Within r²SCAN+rVV10, In/Al(100) (single adatom) (remark: this method missed its lab check on metal adatoms) is found to have an energy of adsorption from the free atom (negative for stable adsorption) of -2.696 eV.

CH<sub>3</sub>CH<sub>2</sub>OH/Mo(110) with 2.3 EtCp nm⁻² preadsorbed (simulation cell of 1.75 nm² in the surface plane) was studied in optB88-vdW//rev-vdW-DF2 (remark: the same calculation in rev-vdW-DF2 missed its lab check on clean surfaces), where its surface binding energy of the adsorbate, E<sub>b</sub> (negative if bound) equals -0.58 eV.

Within harmonic transition-state theory on r²SCAN+rVV10//rev-vdW-DF2, the reaction TiCpCl3* → Ti(cyclo[CCHCHCHCH])Cl3* + H* on Si-terminated C49-TiSi2(021) (axes a < c < b) (remark: the same calculation in rev-vdW-DF2 missed its lab check on barriers; an adsorbed state has a lower form, perhaps behind a barrier; further bonds break past the saddle) is found to have a base-10 logarithm of the forward reaction rate constant in s⁻¹ at 200 °C of 2.1, a base-10 logarithm of the forward reaction rate constant in s⁻¹ at 300 °C of 3.8 and a base-10 logarithm of the forward reaction rate constant in s⁻¹ at 400 °C of 5.0.

The reaction Zr(HCOO)4* → Zr vacancy + Zr(HCOO)4(g) at a top Zr atom (originally bonded to 6 F) on β-ZrF<sub>4</sub>(-111) surface (lateral cell area of 1.80 nm²) was studied in HSE06-D3(BJ)//r²SCAN+rVV10 (remark: not checked against measurements; a state may be metastable), where its E<sub>des</sub> of the etch product equals 3.15 eV.

An O atom (bonded to 3 Ga; 1.97 Å from the defect) at an O vacancy (charge +2; the missing O was bonded to 3 Ga; nearest metals Ga at 1.8 Å, Ga at 2.0 Å, Ga at 2.3 Å, Ga at 2.5 Å and Ga at 3.2 Å) in amorphous oxide of In and Ga in the atomic ratio 1:5 was studied in HSE06 on r²SCAN geometries (remark: such values missed their lab check; a learned potential made the glass; includes a lasting rearrangement of the glass), where its ¹⁷O quadrupole coupling constant (C_Q) equals -4.28 MHz.

Within GGA-PBEsol, the band of the rock of CH3 bonded to N (the 2nd highest in wavenumber of 3 such; one mode per cell) at the reacting site after the step SiMe2(NMe2)2 → SiMe2(NMe2)* + NMe2* on clean (-111) surface of HfO<sub>2</sub> in the monoclinic phase (lateral cell size 1.3 nm²) (remark: such values missed their lab check in r2SCAN+rVV10; the product may have lower forms) is found to have a harmonic vibrational wavenumber ν̃ of 1127 cm-1.

chd adsorbed on Ru(0001) precovered with 1.3 dmbd per nm² (1.59 nm² cell, chd: 1,3-cyclohexadiene, dmbd: 2,3-dimethylbutadiene) was studied in optB88-vdW//rev-vdW-DF2 (remark: the same calculation in rev-vdW-DF2 missed its lab check on clean surfaces; the clean surface's cell may differ in width), where its shift in adsorption energy vs. the clean surface (positive if weaker) equals 0.20 eV.

A Zn atom (bonded to 3 O at 1.88 to 1.93 Å) in amorphous mixed oxide of indium, gallium and zinc in the atomic proportions 3:1:1 (non-defective cell, melt-quench realization 6) was studied in r²SCAN with semicore states (remark: such values missed their lab check; a learned potential made the glass), where its C_Q(⁶⁷Zn) equals 53.3 MHz.

An O atom (bonded to 3 Ga; 2.73 Å from the defect) at an O vacancy (charge 0; the missing O was bonded to 2 Ga and 1 Zn; nearest metals Ga at 1.6 Å, Ga at 1.7 Å, Zn at 2.7 Å, Ga at 3.4 Å and Zn at 3.5 Å) in amorphous In-Ga-Zn oxide (In:Ga:Zn = 2:3:1) was studied in r²SCAN (remark: such values missed their lab check; a learned potential made the glass), where its ¹⁷O quadrupole coupling constant (C_Q) equals 5.46 MHz and its asymmetry parameter η of the electric field gradient tensor equals 0.44.

Within CCSD(T)//ωB97X-D3(BJ), the gas-phase ion-pair formation e⁻ + Mo(NtBu)Me → MoMe⁻ + NtBu⁺ (rearranged) + e⁻ (remark: not checked against measurements; some of this molecule's thresholds have a large triples correction) is found to have an E<sub>th</sub> (thermochemical, 0 K) of 9.99 eV.

Within rev-vdW-DF2, a bilayer of GaSe-type GaInS2 (S-Ga-In-S from the bottom) on GaSe-type GaInS2 (S-In-Ga-S from the bottom) in AbbA AbbA stacking (bottom-up stacking notation, uppercase anions) (remark: not checked against measurements) is found to have a total energy relative to the AbbA BccB-stacked bilayer of 75.91 meV per unit cell and a spacing of the atomic planes bounding the van der Waals gap of 3.744 Å.

Na at the C position (NaC) in 4H-SiC (4H, Na on the C(h) site, off-center (interstitial–vacancy-like), q = +2, 1 unpaired electron, 1×10²⁰ cm⁻³, no free-carrier scattering) was studied in PBEsol (partly with r²SCAN force constants) + T-matrix and Boltzmann transport (remark: the same calculation in r2SCAN missed its lab check on dopants that give free carriers; the defect's scattering is probably a little low; leaves out scattering by the defect's spin or reorientation; from a small supercell, whose images affect the defect strongly; rough, as a distortion around the defect is nearly unstable; sensitive to a small gap between the defect's levels), where its mean phonon scattering rate at 2 THz due solely to defect-induced IFC changes equals 2.5 ns⁻¹, its mean phonon scattering rate at 3 THz due solely to defect-induced IFC changes equals 200 ns⁻¹, its mean phonon scattering rate at 4 THz due solely to defect-induced IFC changes equals 120 ns⁻¹, its mean phonon scattering rate at 6 THz due solely to defect-induced IFC changes equals 110 ns⁻¹, its mean phonon scattering rate at 8 THz due solely to defect-induced IFC changes equals 130 ns⁻¹ and its mean phonon scattering rate at 12 THz due solely to defect-induced IFC changes equals 140 ns⁻¹.